Simulation summary

| crystal | space group | method | result |
|---|---|---|---|
| Cs2SbBr5 | No. 62 | hybrid DFT (HSE06) | computed E_g (direct) 2.90 eV |
| Hg3ZrS2Cl6 | P21/c | hybrid DFT (HSE06) | computed E_g (direct) 4.05 eV |
| ScNbN2 | No. 194 | hybrid DFT (HSE06) | computed E_g (direct) 0.42 eV; computed band gap including spin-orbit coupling 0.37 eV |
| K4BeP2 | No. 166 | hybrid DFT (HSE06) | computed E_g (direct) 1.93 eV |